We ran r2SCAN on Hf2Re3Fe (space group R-3m) and found that its density ρ is 16.34 g/cm^3, its nearest-neighbor distance averaged over all atoms is 2.739 Å, its lattice parameter a is 5.191 Å, its unit cell dimension c is 12.69 Å and its mean bond length between the Re site and its 6 nearest neighbours is 2.595 Å.

When Ba2SnSb2 (space group Immm) (on the lattice of Ba2SnBi2) is calculated with PBEsol, the calculated E_gap is 0.00 eV.

We ran PBEsol on Pb2Mg2SSe3 (space group P4mm) (-1.5% biaxial strain in the (110) plane) and found that its electron effective mass is 0.21 m₀.

When Y12AlSn3 (space group P4/mmm) is calculated with TM, the electronic DOS in a window of about ±0.4 eV centered on the Fermi energy is 1.318 states/eV per atom.